Computed values

compound; space group; functional; CBM effective mass [m0]
CaPuGe2O7; C2; r2SCAN; 43.00
NdCrS3; Pnma; r2SCAN; 0.52
Tl2YInCl6; R3; r2SCAN+rVV10; 1.40
RbCuCl2; R-3m; r2SCAN+rVV10; 0.66
Ni17O4(AsO6)2(AsO4)4; P2/m; r2SCAN+U; 0.42
C12H8Cl2FeN4; P21/c; r2SCAN+rVV10; 3.40
KLiMnBr6; P312; r2SCAN+U+rVV10; 5.60
AgSiTeO6; C2/c; r2SCAN; 4.50
YB3O6; Ibam; r2SCAN; 1.10
Li4PrEr3Te8; R-3m; r2SCAN+rVV10; 0.43
KCrSnO4; Pm; r2SCAN+U; 0.51
Na2MnPd2O6; C2/m; r2SCAN+U; 1.80
NaZnVF6; P-31c; r2SCAN+U; 16.00
NbF5; Pnma; r2SCAN+rVV10; 4.80
La2CoGeO6; R-3; r2SCAN+U; 18.00
CsZnMoF6; Imma; r2SCAN+U; 0.59